First-principles data

MgPbO3 (space group Pnma, No. 62), pressurized to 5 GPa by PET-OMAD-S+D3(BJ) (machine-learned potential) → volume 11.6 A^3/atom
NbNi9Zn2 (space group P4/mmm) by GGA-PBEsol → volume 11.2 A^3/atom